{"compound": "rock salt magnesium oxide", "system": "substitutional Cr on the Mg site, charge 0, spin 2, about D4h symmetry, nucleus: Cr with 6 O at 2.07 to 2.20 Å, part of the defect and with the most spin", "method": "DFT-HSE06", "remark": "not checked against measurements", "eQV_zz/h at the ⁵³Cr nucleus [MHz]": -34.5, "electric field gradient asymmetry parameter": 0.00}
{"compound": "hexagonal lanthanum oxide", "space_group": "P-3m1", "system": "substitutional Cr on the La site, charge +1, spin 1, about C3v symmetry, nucleus: Cr with 4 O at 1.77 to 1.82 Å, part of the defect and with the most spin", "method": "DFT-HSE06", "remark": "not checked against measurements", "eQV_zz/h at the ⁵³Cr nucleus [MHz]": -0.05}